Computed values

C13H14N2O2 (#2); r²SCAN+rVV10 shifted to the HSE06 gap; lowest photon energy with direct absorption coefficient α_dir ≥ 1 μm⁻¹ 4.42 eV; computed absorption onset energy minus bandgap 0.02 eV; lowest photon energy with direct absorption coefficient α_dir ≥ 10 μm⁻¹ 4.62 eV; α_direct at λ = 589 nm 0.00 per μm; ideal solar cell efficiency η (thickness L = 0.5 μm, direct absorption) 0.0 %
BiIn2MoO8 (Cmmm); DFT-r2SCAN; mean Bi Bader volume 15.2 Å3; mean In Bader volume 11.6 Å3; mean Mo Bader volume 8.7 Å3; mean O Bader volume 13.5 Å3